Calculated properties

Task: estimate the r2SCAN+rVV10 + SOC result for free-standing 1T-HfS2 ML with NH in place of one S atom (remark: such values missed their lab check).
Answer: ε(2+/0) − E_v -0.80 eV, E_c − ε(2+/0) 2.36 eV and vacuum-aligned ε(+2/0) -7.44 eV

Q: What does DFT (r2SCAN) give for Pd on Si's site next to interstitial H in diamond cubic Si (Fd-3m) (net spin 1 μB at charge 0 and 0 μB at charge -1) (remark: the spin is unsure; this method missed its lab check)?
A: The ε(0/1−) − E_v is 0.61 eV and the E_c − ε(0/1−) is 0.16 eV.

Q: What does HISS give for sulfur substituting for oxygen (S_O) in monoclinic hafnium oxide (#14) (O site in a shell of 3 Hf, mean radius 2.08 Å, charge states +8 and +7 with net moments of 0 μB and 1 μB respectively) (remark: it has rearranged away from the named sites; the same atoms are lower as another defect; one charge is never the lowest (negative U); an unsure charge correction; this method missed its lab check)?
A: The ε(8+/7+) − E_v is 1.94 eV and the E_c − ε(8+/7+) is 4.64 eV.

Q: What does hybrid DFT (HSE06) give for hafnium substituting for lanthanum (Hf_La) in hexagonal lanthanum oxide (#164) (ground-state configuration in each charge state) (remark: not checked against measurements)?
A: The ε(1+/1−) − E_v is 4.90 eV, the d(E_T − E_V)/dp, +1/-1 level is 0 meV/GPa and the rate of change with pressure of E_C − E_T for the (+1/-1) level is 5 meV/GPa.

Task: estimate the HISS result for substitutional niobium (Nb_Ge) in germanium (Ge) (M_tot = 1 μ_B at q = 0, M_tot = 2 μ_B at q = -1) (remark: this method missed its lab check).
Answer: ε(0/1−) − E_v 0.27 eV and E_c − ε(0/1−) 0.79 eV

Q: What does r2SCAN+rVV10 give for germanium atom replacing gallium in a free-standing GaS monolayer (remark: such values missed their lab check)?
A: The ε(1+/0) − E_v is 1.81 eV, the E_c − ε(1+/0) is 0.99 eV, the vacuum-aligned ε(+1/0) is -4.68 eV, the ε(0/1−) − E_v is 2.24 eV, the E_c − ε(0/1−) is 0.57 eV and the vacuum-aligned ε(0/-1) is -4.26 eV.

Q: What does DD-RSH-CAM give for substitutional titanium (Ti_C) in diamond (carbon) (remark: less sure for a partly filled d or f shell; this method missed its lab check)?
A: The ε(1+/0) − E_v is 0.20 eV, the E_c − ε(1+/0) is 5.35 eV, the ε(0/1−) − E_v is 4.27 eV and the E_c − ε(0/1−) is 1.29 eV.

Task: estimate the r2SCAN+rVV10 result for a freestanding 2H-phase WS2 monolayer with one W atom replaced by S under 4% in-plane biaxial tension (remark: such values missed their lab check).
Answer: ε(1+/0) − E_v -0.43 eV, E_c − ε(1+/0) 1.44 eV, vacuum-aligned ε(+1/0) -6.12 eV, ε(0/1−) − E_v 1.12 eV, E_c − ε(0/1−) -0.11 eV and vacuum-aligned ε(0/-1) -4.57 eV

Q: What does HISS give for the hydrogen–germanium complex (H_i–Ge_Ga) in gallium nitride (GaN) (total spin moment of 0 μB in the +2 charge state and 1 μB in the +1 charge state, with a metastable structure in the +2 charge state) (remark: one charge is never the lowest (negative U); the pair isn't bound at some charges; this method missed its lab check)?
A: The ε(2+/1+) − E_v is 2.73 eV and the E_c − ε(2+/1+) is 1.33 eV.

Q: What does G₀W₀@r2SCAN + r2SCAN relaxation energies give for a titanium interstitial (Ti_i) in 3C-silicon carbide (remark: a lower state may be missing; less sure for a partly filled d or f shell; not converged with the cell's size; not checked against measurements)?
A: The ε(1+/0) − E_v is 2.45 eV.

Task: estimate the DFT (r2SCAN) result for interstitial O in amorphous In-Ga-Zn oxide (In:Ga:Zn = 3:2:1) (mean over sites) (remark: a learned potential made the glass; not checked against measurements, and a related check on crystals missed).
Answer: ε(0/2−) − E_v 0.67 eV

Q: What does DD-r2SCAN give for a silicon vacancy defect (Vac_Si) in hafnium silicate (HfSiO4) (#141) (total spin moment of 1 μB in the -3 charge state and 0 μB in the -4 charge state, with a metastable structure in the -4 charge state) (remark: one charge is never the lowest (negative U))?
A: The ε(3−/4−) − E_v is 3.94 eV and the E_c − ε(3−/4−) is 4.65 eV.

Task: estimate the DFT (r2SCAN) result for a silicon vacancy defect (Vac_Si) in zinc-blende Si0.5Ge0.5 (#216) (ordered alloy, total magnetic moment 1 μB for q = +1 and 0 μB for q = 0) (remark: the spin is unsure; this method missed its lab check).
Answer: ε(1+/0) − E_v 0.02 eV and E_c − ε(1+/0) 0.75 eV

Task: estimate the hybrid DFT (HSE06) result for a freestanding 2H-phase WSe2 monolayer with one W atom replaced by Re under 2% in-plane biaxial compression (remark: such values missed their lab check).
Answer: ε(1+/0) − E_v 1.29 eV, E_c − ε(1+/0) 0.86 eV, vacuum-aligned ε(+1/0) -4.11 eV, ε(0/1−) − E_v 2.00 eV, E_c − ε(0/1−) 0.15 eV and vacuum-aligned ε(0/-1) -3.40 eV

Task: estimate the hybrid DFT (HSE06) result for ruthenium substituting for aluminum (Ru_Al) in ordered Sc0.125Al0.875N (#8) (ordered alloy, Wyckoff position 2a, coordinated by 4 N at an average distance of 1.91 Å) (remark: less sure for a partly filled d or f shell; a charge may not be stable; the carriers may be the host's own; the host's gap may be too narrow).
Answer: ε(3+/2+) − E_v 0.05 eV and E_c − ε(3+/2+) 5.33 eV

Q: What does hybrid DFT (HSE06) give for zirconium substituting for yttrium (Zr_Y) in rhombohedral yttrium oxyfluoride (remark: less sure for a partly filled d or f shell; a charge may not be stable; the carriers may be the host's own; the host's gap may be too narrow; this method missed its lab check)?
A: The ε(1−/2−) − E_v is 6.38 eV, the E_c − ε(1−/2−) is 0.25 eV, the ε(2−/3−) − E_v is 6.49 eV and the E_c − ε(2−/3−) is 0.14 eV.

Task: estimate the hybrid DFT (HSE06) result for lithium substituting for indium (Li_In) in cubic indium oxide (Wyckoff position 24d, coordinated by 6 O at an average distance of 2.19 Å) (remark: the host's gap may be too narrow).
Answer: ε(0/2−) − E_v 1.71 eV and E_c − ε(0/2−) 0.89 eV

Task: estimate the r2SCAN with HSE06 band edges result for silicon substituting for oxygen (Si_O) in alpha-gallium oxide (remark: a charge may not be stable; the host's gap may be too narrow).
Answer: ε(2+/0) − E_v 4.03 eV, E_c − ε(2+/0) 0.61 eV, ε(0/2−) − E_v 4.64 eV and E_c − ε(0/2−) 0.00 eV

Q: What does hybrid DFT (HSE06) give for aluminum substituting for hafnium (Al_Hf) in ordered Hf0.5Zr0.5O2 (#4) (ordered alloy) (remark: the host's gap may be too narrow; not checked against measurements)?
A: The ε(1+/1−) − E_v is 1.34 eV and the E_c − ε(1+/1−) is 4.41 eV.

Task: estimate the hybrid DFT (HSE06) result for a-InGaZnO (In:Ga:Zn = 5:1:3) with one O atom replaced by N (original O-site coordination: 1 Ga + 2 Zn at 1.85, 1.94 and 1.95 Å, respectively) (remark: a learned potential made the glass; not checked against measurements, and a related check on crystals missed; one site in one model).
Answer: ε(1+/1−) − E_v 1.48 eV

Q: What does DD-RSH-CAM give for arsenic substituting for aluminum (As_Al) in aluminum nitride (AlN) (remark: a charge may not be stable)?
A: The ε(2−/4−) − E_v is 6.15 eV and the E_c − ε(2−/4−) is 0.25 eV.

Task: estimate the r2SCAN+rVV10 on r2SCAN geometries result for an Al atom inserted into amorphous Al2SiO5 (mean over the most stable site of each cell) (remark: not checked against measurements; a learned potential made the glass; a charge between them is left out, as it didn't stay on the guest).
Answer: ε(3+/1+) − E_v 2.70 eV

Q: What does r2SCAN+rVV10 give for Sn substitutional at the Mo site of freestanding single-layer 2H-MoS2 (remark: such values missed their lab check)?
A: The ε(1+/0) − E_v is 0.16 eV, the E_c − ε(1+/0) is 1.60 eV, the vacuum-aligned ε(+1/0) is -6.00 eV, the ε(0/1−) − E_v is 1.02 eV, the E_c − ε(0/1−) is 0.75 eV and the vacuum-aligned ε(0/-1) is -5.14 eV.

Task: estimate the r2SCAN with HSE06 band edges + a polaron self-interaction correction result for gadolinium substituting for zirconium (Gd_Zr) in zirconia (ZrO2) (#29) (remark: a charge may not be stable; the host's gap may be too narrow; the carriers probably lie mostly on the host's atoms; this method missed its lab check; 4f levels left out).
Answer: ε(0/1−) − E_v 0.73 eV and E_c − ε(0/1−) 4.77 eV

Q: What does hybrid DFT (HSE06) give for Ta on Mo's site in 2H-MoTe2 (P63/mmc) (remark: spin-orbit coupling matters here, and is left out; may be too deep; less sure for a partly filled d or f shell; this method missed its lab check)?
A: The ε(0/1−) − E_v is 0.19 eV and the E_c − ε(0/1−) is 1.02 eV.

Task: estimate the r2SCAN with HSE06 band edges result for vanadium (V, which isn't a vacancy) on Si's site in Si2ON2 (Cmc21) (remark: less sure for a partly filled d or f shell; the host's gap may be too narrow; this method missed its lab check).
Answer: ε(1+/0) − E_v 2.08 eV, E_c − ε(1+/0) 4.54 eV, ε(0/1−) − E_v 3.64 eV and E_c − ε(0/1−) 2.97 eV

Task: estimate the hybrid DFT (HSE06) result for substitutional defect F_S in an unsupported 1T-SnS2 sheet one monolayer thick (remark: such values missed their lab check).
Answer: ε(0/1−) − E_v 2.41 eV, E_c − ε(0/1−) 0.11 eV and vacuum-aligned ε(0/-1) -5.03 eV

Q: What does r2SCAN with HSE06 band edges give for S on O's site in cubic Sc2O3 (Ia-3) (remark: an unsure finite-size correction; the host's gap may be too narrow)?
A: The ε(6+/4+) − E_v is 0.77 eV, the E_c − ε(6+/4+) is 4.93 eV, the ε(4+/2+) − E_v is 1.45 eV and the E_c − ε(4+/2+) is 4.24 eV.

Task: estimate the DFT (r2SCAN) result for N on O's site next to a vacancy of O in rutile GeO2 (P42/mnm) (in its lowest form at each charge) (remark: not checked against measurements).
Answer: ε(2+/1+) − E_v 0.47 eV, d(E_T − E_V)/dp, +2/+1 level -6 meV/GPa and rate of change with pressure of E_C − E_T for the (+2/+1) level 58 meV/GPa

Q: What does r2SCAN+rVV10 + SOC give for W on Pt's site in free-standing monolayer 1T-PtSe2 (remark: such values missed their lab check)?
A: The ε(1+/0) − E_v is 0.37 eV, the E_c − ε(1+/0) is 1.03 eV, the vacuum-aligned ε(+1/0) is -5.38 eV, the ε(0/1−) − E_v is 1.21 eV, the E_c − ε(0/1−) is 0.19 eV and the vacuum-aligned ε(0/-1) is -4.54 eV.

Task: estimate the r2SCAN+rVV10 on r2SCAN geometries result for an Al atom inserted into amorphous Na2Si2O5 (mean over the most stable site of each cell) (remark: not checked against measurements; a learned potential made the glass; charge or spin leaves the guest in some cells).
Answer: ε(1+/0) − E_v 3.89 eV

Q: What does DD-r2SCAN give for carbon substituting for oxygen (C_O) in α-quartz silica (total spin moment of 1 μB in the +1 charge state and 2 μB in the 0 charge state, with a metastable structure in the 0 charge state) (remark: one charge is never the lowest (negative U))?
A: The ε(1+/0) − E_v is 6.45 eV and the E_c − ε(1+/0) is 4.13 eV.